Simulation summary

Al6BSb7 [R3m, rhombohedral]; HSE06 hybrid DFT (remark: doubtful: it includes the strain energy of another functional's geometry); energy of formation: -0.10 eV per atom